Calculated properties

(101) SnSr2 surface [Pnma, no. 62], top layer Sn, then Sr / r2SCAN / surface energy per unit area: 0.7 J m⁻²
3C-SiC [F-43m], Co on Si's site, in the growth that favours it most / r²SCAN with HSE06 band edges / defect formation enthalpy with the Fermi energy at midgap: 3.48 eV
SrCaZnSbAs [Cmc21], (100) surface, ending in SrCaZnSbAs over SrCaZnSbAs / r²SCAN+rVV10 / Sb surface-atom displacement along the outward normal, referenced to the slab center: 0.14 angstrom / Zn surface-atom displacement along the outward normal, referenced to the slab center: -0.26 angstrom / Sr surface-atom displacement along the outward normal, referenced to the slab center: -0.04 angstrom / As surface-atom displacement along the outward normal, referenced to the slab center: 0.04 angstrom / Ca surface-atom displacement along the outward normal, referenced to the slab center: -0.11 angstrom
(20-1) Mn3Zn3O8 surface [C2/m, no. 12], top layer half a plane of Zn, then Zn and O, from the bulk band edges / r2SCAN / conduction band minimum below the vacuum level: 3.4 eV